Calculations on the reaction MoCp2H2 → C10H11Mo* + H* (by C-H scission; MoCp2H2 = bis(cyclopentadienyl)dihydridomolybdenum) on bare Cu(111) (0.88 nm² cell, gas at 10 Pa) with transition-state theory on r²SCAN+rVV10 (remark: this method missed its lab check on sticking probabilities; assumes that the H is carried off; with estimated vibrations) yield a lg(r_net / s⁻¹) per site, competing pathways excluded, T = 150 °C of 4.2, a lg(r_net / s⁻¹) per site, competing pathways excluded, T = 250 °C of 4.2, a lg(r_net / s⁻¹) per site, competing pathways excluded, T = 350 °C of 4.1 and a lg(r_net / s⁻¹) per site, competing pathways excluded, T = 450 °C of 4.1.
Calculations on a nitrogen substitutional on oxygen in rutile germanium dioxide (P42/mnm) (neutral, 1 unpaired electron, 1e20 defects/cm³) with r²SCAN + T-matrix and Boltzmann transport (remark: this method missed its lab check; leaves out scattering by the defect's spin or reorientation) yield an avg. phonon-defect scattering rate (ΔM only, f = 1.5 THz) of 0.00011 ns⁻¹, an avg. phonon-defect scattering rate (ΔM only, f = 2 THz) of 0.00034 ns⁻¹, an avg. phonon-defect scattering rate (ΔM only, f = 3 THz) of 0.0016 ns⁻¹, an avg. phonon-defect scattering rate (ΔM only, f = 4 THz) of 0.0044 ns⁻¹, an avg. phonon-defect scattering rate (ΔM only, f = 6 THz) of 0.034 ns⁻¹ and an avg. phonon-defect scattering rate (ΔM only, f = 8 THz) of 0.23 ns⁻¹.
With DFT-HSE06, we obtain for oxygen vacancy with incorporated fluorine near the interface between amorphous HfO2 and the amorphous InGa3Zn2O8 beneath it (1.0 Å into the amorphous HfO2 from interface 1) (remark: one site in one model) a net spin moment, q = +1 of 0.00 μB, a shortest bond distance from the F atom, to a neighbouring Hf, charge state +1 of 2.217 Å and an IAO charge on the fluorine atom (q = +1) of -0.50 e.
Calculations on a free-standing 1.09 nm thick (112) film of NbP (I41md) (10 atomic layers, unlike faces with the top one Nb-terminated, 300 K, current along [11-1]) with PBEsol on rescaled r²SCAN geometries (remark: not checked against measurements; functionals differ widely on its moments) yield a ballistic conductance per unit width for a Fermi level shift of -0.2 eV of 3.32 G₀/nm, a ballistic conductance per unit width for a Fermi level shift of -0.1 eV of 3.04 G₀/nm, a ballistic conductance per unit width for a Fermi level shift of +0.1 eV of 2.89 G₀/nm and a ballistic conductance per unit width for a Fermi level shift of +0.2 eV of 3.67 G₀/nm.
Calculations on O vacancy in the vicinity of the a-In3GaZn2O8/a-HfO2 interface (0.5 Å into the amorphous In3GaZn2O8 from interface 1) with HISS (remark: one site in one model; a metastable level in HSE06; the same calculation in HSE06 missed its lab check) yield a +1/0 trap level above the valence band edge of amorphous In3GaZn2O8 of 1.67 eV.
Calculations on Pt in place of one Si atom 3.1 Å below the Ni-terminated δ-Ni2Si(100) surface (axes b < a < c) with rev-vdW-DF2 (remark: a whole plane shifted sideways, so it may depend on the slab's size) yield a Pt height above the topmost atoms of the clean surface of -2.91 Å, an off-site displacement of Pt of 0.19 Å, a minimum Pt–Ni interatomic distance of 2.43 Å, a minimum Pt–Si interatomic distance of 2.48 Å, a Pt Bader charge of -0.68 e and a Δr_max (host atoms) of 0.75 Å.
Calculations on a rutile TiO2 supercell (8 formula units) with 1 Ga and 1 Sb substituting for Ti atoms (lowest arrangement found, stress-free, space group Imm2, the ideal rutile cell's axes a ≤ b) with DFT-PBEsol (remark: the same calculation in PBEsol on the r2SCAN+rVV10 structure missed its lab check) yield an optical dielectric constant along the a axis of 6.31, an ε_∞ (E ∥ b) of 6.31 and an optical permittivity ε_∞ along c of 7.41.
With DFT-r2SCAN, we obtain for an O atom (bonded to 4 In; to 3 In without the defect; 3.71 Å from the defect) at interstitial H (charge -1; as a hydroxyl; nearest metals In at 2.6 Å, In at 2.7 Å, In at 3.0 Å, In at 3.2 Å and In at 3.2 Å) in amorphous In2O3 (a-In2O3) (remark: such values missed their lab check; a learned potential made the glass; it may ionize in a larger cell; metals trap two of the electrons, and in HSE06 such forms are almost never as stable as charge +1; includes a lasting rearrangement of the glass) a C_Q(¹⁷O) of 2.72 MHz and an electric-field-gradient (EFG) asymmetry η of 0.81.
With rev-vdW-DF2, we obtain for the reaction 2 MoOCl3(g) + 2/3 B2H6(g) → Mo(s) + MoO2Cl2(g) + 4/3 BCl3(g) + 2 H2(g) (remark: this method missed its lab check, putting depositions too far uphill) an electronic energy change of the reaction, ΔE of -1.52 eV, a ΔG at 200 °C with each gas at 1 bar of -2.30 eV, a ΔG at 300 °C with each gas at 1 bar of -2.41 eV and a ΔG at 400 °C with each gas at 1 bar of -2.53 eV.
Calculations on an oxygen-site vacancy in cuprite (cuprous oxide) (charge 0, atom: Cu with 1 O at 1.94 Å and 3 Cu at 2.43 to 2.44 Å, 1.5 Å from the defect) with r²SCAN ΔSCF (remark: such values missed their lab check, which had only other elements) yield a Cu 2p core-electron binding energy shift (ΔCEBE) relative to the pristine lattice of -0.07 eV, an initial-state component of the copper 2p XPS chemical shift, referenced to the defect-free host of -0.09 eV and a final-state contribution to the Cu 2p core-level shift relative to the perfect crystal of 0.02 eV.
Calculations on the aqueous cleavage of the Si-Si bond of SiHF2-SiH3 (a cluster model of silicon) by F⁻ (3 further explicit waters, etchant at 1 mol/L, associative path) with DLPNO-CCSD(T)/CBS//B3LYP-D4 plus ωB97M-V/SMD solvation (remark: this method missed its lab check) yield a Gibbs energy change ΔG for forming the prereaction complex from the separated reactants at 25 °C of 37.1 kJ/mol, a first transition-state free energy referenced to the reactants at infinite separation (silicon–fluorine bond formation, 25 °C) of 33.9 kJ/mol, a Gibbs free energy of the first intermediate (adduct) relative to the separated reactants at 25 °C of -8.0 kJ/mol, a Gibbs free energy change ΔG on going from the separated reactants to the second TS (Si–O bond formation) at 25 °C of 27.0 kJ/mol, a relative Gibbs energy of the adduct INT2 (25 °C, separated reactants as zero) of 24.9 kJ/mol and a Gibbs energy of the third transition state relative to the separated reactants (Si-Si breaks, 25 °C) of 65.5 kJ/mol.
Calculations on initially bare Pt(111), after adsorbing 30.0 O per nm² (0.80 nm² cell) with r²SCAN+rVV10 (remark: a rebuilt layer, which a real surface needn't reach; r2SCAN+rVV10's magnetism here may be an artefact) yield a mean net atomic charge (Bader) before modification, surface Pt that gains 1 added O neighbours of 0.04 e, a Q_Bader (mean, after modification) of surface Pt bonded to 1 added O of 0.33 e, an average backbond length to Pt before the modification for surface Pt bound to 1 of the added O (intact backbonds only) of 2.772 Å and a d_bb(Pt–Pt), mean over intact back bonds, after modification, surface Pt bonded to 1 added O of 2.819 Å.